Computed values

At the DFT (r2SCAN) level, Sr11Ru10O33 (P-1, No. 2) shows a convex hull distance ΔE_hull of 18 meV/atom, a cohesive energy per atom of 5.32 eV atom⁻¹ and a density ρ of 6.19 g/cm^3.

At the DFT (r2SCAN) level, YbPdSb (F-43m) shows a nearest-neighbour bond length d(Pd–Sb) of 2.84 Å and a nearest-neighbour bond length d(Yb–Pd) of 2.84 Å.

At the DFT (r2SCAN) level, Ir2InGa (P4/mmm, No. 123) shows a reflectance (λ = 450 nm) of 41 %, a reflectance (λ = 550 nm) of 43 %, a reflectance (λ = 633 nm) of 47 % and a reflectance (λ = 650 nm) of 49 %.

At the DFT (r2SCAN) level, ScPd6In8 (R-3, No. 148) shows a nearest-neighbour bond length d(Pd–In) of 2.74 Å and a nearest-neighbour bond length d(Sc–Pd) of 2.75 Å.

According to DFT (r2SCAN), Ba2SrTi2O7 (I4/mmm, No. 139) has a valence-band hole effective mass within the ab plane of 3.6 m0 and a hole mass parallel to the c-axis of 13 m0.

According to DFT (r2SCAN), Ca3Si2N2 (P21/m, No. 11) has a K0 of 68 GPa.

According to DFT (r2SCAN), V3Ru (Fm-3m, No. 225) has a mean net atomic charge of V from Bader analysis of 0.62 e and a mean net atomic charge of Ru from Bader analysis of -1.85 e.

According to DFT (r2SCAN), Sc4GaCBi (Cmcm, No. 63) has an interband contribution to ε2 at 0.5 eV of 26, an interband contribution to ε2 at 0.75 eV of 27, an interband contribution to ε2 at 1 eV of 21, an interband contribution to ε2 at 1.25 eV of 22, an interband contribution to ε2 at 1.5 eV of 24 and an interband contribution to ε2 at 2 eV of 13.